DFT results

ωB97X-D3(BJ) run on gas-phase silylation Hf(N(CH3)2)3Cp + Si2H6 → Hf(N(CH3)2)2(SiH3)Cp + SiH3N(CH3)2 finished: Hf-N distance (reacting bond in the first reactant) = 2.05 Å, Hf-N Mayer bond order (reacting bond in the first reactant) = 1.04, Hirshfeld charge on the Hf in the first reactant = 0.63 e, Si-Si distance (reacting bond in the second reactant) = 2.33 Å, Si-Si Mayer bond order (reacting bond in the second reactant) = 0.95, Hirshfeld charge on the Si at the reaction site in the second reactant = 0.2 e
rev-vdW-DF2//r²SCAN+rVV10 run on bare ZrN(100) following oxygen adsorption, 7.2 × 10¹⁴ cm⁻² O added, removal of one surface atom as NO(g), surface unit cell of 0.84 nm² (remark: not checked against measurements; a rebuilt layer, which a real surface needn't reach; an upper bound; the slab may be too thin) finished: removal energy (at the easiest site found, with any ligands taken from the surface) = 8.04 eV
rev-vdW-DF2 run on amorphous InGaZnO4 with 6.9 OH per nm², band of the bend of OH bonded to Ga and In (one mode per cell) at the reacting site before the step O-H* + O-Si(SiCl3)Cl2* → (O)2Si(SiCl3)Cl* + HCl (earlier: Si2Cl6 binds at O-H and loses Cl as HCl; SiCl3 = trichlorosilyl), 1.2 nm² cell (remark: such values missed their lab check in r2SCAN+rVV10; one small patch, and a learned potential made the glass) finished: harmonic wavenumber = 959 cm-1
r²SCAN + one-dimensional multiphonon theory with HSE06 coupling run on 4H-SiC in P63mc, B on C's site next to a vacancy of Si, on the hexagonal site of Si and the quasi-cubic site of C, net spin 1 μB at charge +2 and 0 μB at charge +1, in a metastable form at charge +1 (remark: it has rearranged away from the named sites; a lower state was found; one charge is never the lowest (negative U); the same atoms are lower as another defect; from an extrapolated curve; other routes probably dominate; such values missed their lab check badly, and real capture can be far faster) finished: direct multiphonon capture cross-section at 300 K (electron capture at charge +2) = 4.5e-22 cm²
r²SCAN+rVV10 on r²SCAN geometries run on Cl/Si(100)-(2×1) (two Cl per dimer, one on each atom), one impact of a neutral 25 eV Kr atom, normal incidence, aimed 0.1 Å from the highest Si atom, on a line passing 0.75 Å from an Cl 1.9 Å above the top and 0.10 Å from an Si at the top, slab at 0 K (remark: not checked against measurements; one trajectory, not a mean) finished: lasting energy change (of the relaxed slab and whatever left it, at rest, over the untouched slab and the free projectile) = 5.03 eV
RPBE on rescaled r²SCAN geometries run on cubic TaN in No. 225 (remark: not checked against measurements) finished: bulk ballistic conductance per area at 300 K (along [011]) = 1.62 ×10¹⁵ S/m²
PBEsol on HSE06 geometries run on cubic C in No. 227, As_C-C_i pair, charge 0, spin 1/2, about Cs symmetry, nucleus: C with 3 C at 1.33 to 1.45 Å and 1 As at 2.01 Å, part of the defect, 1.33 Å from the atom with the most spin (remark: its atoms moved far from the named sites) finished: isotropic ¹³C hyperfine coupling a = -19.1 MHz, axial ¹³C hyperfine coupling b (A∥ = a + 2b) = -2.32 MHz, net spin on the atom (in its Voronoi cell) = 0.009 electrons
ωB97M-V//r²SCAN+rVV10 run on α-cristobalite SiO2(101) with 4.9 Q3 silanols (single Si-OH) per nm², reaction O-Ni(C5H5)* + H2O → O-Ni(OH)* + CpH (co-reactant's ligand exchange; following O-H* + NiCp2 → O-Ni(C5H5)* + CpH; the grafted Ni is bonded to one O of the surface), surface cell area 1.63 nm² (remark: not checked against measurements) finished: adsorption energy before reaction (negative if bound) = -0.84 eV, reaction energy (from the separated reactants to the separated products) = 0.59 eV, reaction energy (from the separated reactants to the adsorbed products, before desorption) = 0.10 eV, desorption energy of the gaseous product = 0.49 eV